| crystal | symmetry | method | mean nearest-neighbour (NN) distance of indium for a coordination number of 4 [Å] |
|---|---|---|---|
| Y2Co2In | C2/c | r2SCAN meta-GGA | 2.720 |